DFT results

* ZnMe2 adsorbed on bare Ru(0001), non-dissociative adsorption, θ = 0.99 nm⁻²: r²SCAN+rVV10 (remark: at best metastable, as a reacted form is lower in r2SCAN+rVV10) adsorbate net charge from Bader analysis 0.00 e, adsorption-induced work function change -0.73 eV
* gaseous Ge(OEt)3, name: triethoxogermanium: binary-encounter-Bethe (BEB) theory on Hartree-Fock orbitals with an ωB97M-V threshold (remark: not checked against measurements) 10 eV total electron ionisation (EI) cross-section 0.186 Å², 12 eV total electron ionisation (EI) cross-section 0.395 Å², 15 eV total electron ionisation (EI) cross-section 1.90 Å², 20 eV total electron ionisation (EI) cross-section 6.46 Å², 30 eV total electron ionisation (EI) cross-section 14.0 Å², 50 eV total electron ionisation (EI) cross-section 20.9 Å²
* (3-aminopropyl)triethoxysilane adsorbed on amorphous Si3N4 with 4.3 NH2 and 4.3 NH per nm², non-dissociative adsorption, θ = 0.43 nm⁻²: r²SCAN+rVV10 (remark: one small patch, and a learned potential made the glass; the surface is metastable, as it has a lower form; a bond of the surface opens) min. d(N–Si), adsorbate N to surface Si 1.90 Å, shortest H···acceptor distance in an N-H···N hydrogen bond from the adsorbate 1.94 Å, largest change in C-N bond length on adsorption 0.036 Å, largest change in N-H bond length on adsorption 0.025 Å, largest change in C-H bond length on adsorption -0.010 Å
* gas-phase reaction MoCl4 + N2H4 → Mo(NH2NH)Cl3 + HCl: r²SCAN-D4//ωB97X-D3(BJ) (remark: the same calculation in ωB97M-V missed its lab check on transition metals' reaction enthalpies) enthalpy change of the reaction at 298 K -7.4 kJ mol⁻¹